| crystal | symmetry | theory | energy of formation [eV/atom] |
|---|---|---|---|
| RhCu8 | No. 139 | DFT-r2SCAN | 0.01 |
| Hf2GeP | No. 194 | DFT-r2SCAN | -1.04 |
| HfNiZn5 | No. 123 | DFT-r2SCAN | -0.21 |
| K2Np2HfSe6 | No. 12 | r2SCAN+rVV10 | -1.72 |
| NaBeScTe3 | No. 63 | r2SCAN+rVV10 | -1.03 |
| Tl2InTiBr6 | P-1 | r2SCAN+U+rVV10 | -1.07 |
| CaMg2In3 | No. 194 | DFT-r2SCAN | -0.27 |
| LuB12H12 | C2/c | DFT-r2SCAN | -0.27 |
| Y5CS4 | No. 139 | DFT-r2SCAN | -1.94 |
| LaCo3CuC | No. 191 | DFT-r2SCAN | -0.03 |
| La3RuGa | No. 62 | DFT-r2SCAN | -0.48 |
| ordered Zr0.25Ti0.75Se2 | No. 166 | r2SCAN+rVV10 | -1.34 |
| PuCl6 | No. 148 | r2SCAN+rVV10 | -1.44 |
| Ni14GaSb | No. 123 | DFT-r2SCAN | -0.06 |
| ordered BeI0.5Cl1.5 | No. 8 | r2SCAN+rVV10 | -1.41 |
| Y3CuGa2 | No. 62 | DFT-r2SCAN | -0.56 |
| Ti2Pd9Zn | No. 123 | DFT-r2SCAN | -0.57 |
| Na2Ni3O7 | No. 2 | r2SCAN+U | -1.08 |
| AgBi2SnSe5 | No. 36 | r2SCAN+rVV10 | -0.31 |
| AgPS3 | P42/mnm | r2SCAN+rVV10 | -0.22 |
| calcium bromide chloride | No. 156 | r2SCAN+rVV10 | -2.53 |
| SrNiAl4Si2 | No. 123 | DFT-r2SCAN | -0.42 |
| HgInZrI6 | No. 149 | r2SCAN+rVV10 | -0.68 |
| V7Rh6 | No. 166 | DFT-r2SCAN | -0.23 |